formula & space group & theory & remark & m_e* [m_e] \\
\hline
SrBe2P2 & I4/mmm & TM & - & 0.38 \\
LaOTe & I4/mmm & DFT (PBEsol) & doubtful: the gap is so narrow that the bands may be inverted & 0.31 \\
AlBBaO6Sn & R3 & DFT (PBEsol) & - & 0.50 \\
Al2InN6Sc3 & P3m1 & r²SCAN+SOC & - & 0.46 \\
O8Sr6Zr & Fm-3m & DFT-LDA & - & 0.47 \\
Cd2AsCl & I-42d & r²SCAN-L & - & 0.11 \\
InLaS2 & R3m & DFT (PBEsol) & - & 1.12 \\
Br2Li4NNa & R-3m & vdW-DF-C09 & - & 0.31 \\
Ag2O6SiTe & R3 & r²SCAN+rVV10 & - & 0.31 \\
As2BaMgSr & Cmc2_1 & GLLB-SC & - & 0.37 \\
Cl6LiSrTl & P312 & mTASK & doubtful & 1.15 \\
CuHg2GaS4 & I-4 & MVS & - & 0.13 \\
Cd5SSe3Te2Zn & Cm & DFT (PBEsol) & - & 0.06 \\
MgPbS2 & C2/m & r2SCAN meta-GGA & - & 0.32 \\
CdHfN2 & P3m1 & SCAN+rVV10 & - & 0.23 \\
CaO6SnTe & P312 & TPSS & - & 0.42 \\